When Mo(NMe2)4 adsorbed on hydroxylated monoclinic HfO2(-111), with 2.3 terminal OH and 2.3 bridging OH per nm² (coverage 0.76 per nm², intact) is calculated with r2SCAN+rVV10 (remark: not fully relaxed), the shortest bond from adsorbate N to surface Hf is 2.35 angstrom, the shortest bond from adsorbate Mo to surface O is 2.30 angstrom, the largest change in molybdenum-nitrogen bond length on adsorption is 0.241 angstrom, the largest change in carbon-nitrogen bond length on adsorption is 0.022 angstrom and the largest change in carbon-hydrogen bond length on adsorption is -0.010 angstrom.

When perovskite SrZrO3 (stress-free, space group Pnma, pseudocubic axes a ≤ b ≤ c) is calculated with LDA (remark: not checked against measurements), the mean interoctahedral B–X–B bond angle is 154.1 ° and the greatest deviation of any interaxial angle from 90° is 0.6 °.

When a Ga atom (bonded to 4 O; 3.64 Å from the defect) at interstitial H (charge -1; as H on metal; nearest metals Zn at 1.7 Å, Zn at 1.8 Å, Ga at 2.5 Å, Zn at 3.1 Å and Ga at 3.3 Å) in amorphous gallium-zinc oxide (1:1 Ga:Zn) is calculated with HSE06 on r2SCAN geometries (remark: such values missed their lab check; a learned potential made the glass; usually not the lowest form at this charge), the ⁷¹Ga C_Q is -11.8 MHz.

When half-Heusler MgPtSb (F-43m) is calculated with HSE06 (remark: not checked against measurements), the G/A (ballistic) across (001) is 0.655 ×10¹⁵ S/m², the G/A (ballistic) across (110) is 0.638 ×10¹⁵ S/m², the G/A (ballistic) across (111) is 0.670 ×10¹⁵ S/m² and the ballistic conductance per area, mean over all planes is 0.655 ×10¹⁵ S/m².

We ran ωB97M(2)//PBE0-D3(BJ) on the gas-phase reaction [ZnMe(OEt)]2 → 2 ZnMe(OEt) (remark: not checked against measurements) and found that its dissociation enthalpy at 298 K is 156.4 kJ/mol.

When slip by 1/2[1-10] on (111) in cubic Si (Fd-3m) (in the glide set) is calculated with r2SCAN (remark: not checked against measurements), the unstable stacking-fault energy, relaxed only along the normal is 4647 mJ/m², the fractional slip displacement at the energy maximum, relaxed only along the plane normal is 0.5 and the maximum restoring stress, relaxation along the plane normal only is 47.68 GPa.

We ran r2SCAN+rVV10 on F-adsorbed AlN(10-10) (θ = 8.6 F/nm², initially adsorbate-free surface) (0.93 nm² cell) (remark: a rebuilt layer, which a real surface needn't reach) and found that its total number of ruptured back bonds in the cell is 11.

We ran ωB97M-V//ωB97X-D3(BJ) on the post-reaction complex of the silylation Hf(CH₃O)₄ + Si₂H₆ → Hf(CH₃O)₃(SiH₃) + SiH₃OCH₃ in the gas phase (singlet) (remark: not checked against measurements) and found that its enthalpy change from the free reactants at 298 K is -1.5 kJ/mol.